| Crystal | Case | Theory | Effective coordination number of Sc | Mean bond distance of Sc to its bonded neighbours [Å] | Effective coordination number of Hf | Mean bond distance of Hf to its bonded neighbours [Å] | Effective coordination number of W | Mean bond distance of W to its bonded neighbours [Å] |
|---|---|---|---|---|---|---|---|---|
| polar orthorhombic HfO2 (space group Pca2_1) with 12.5% of the cations replaced by Sc and 6.25% by W | cell and ions relaxed to zero stress, single Hf26Sc4W2O64 SQS cell | r2SCAN+rVV10 | 6.5 | 2.150 | 6.7 | 2.125 | 5.9 | 1.945 |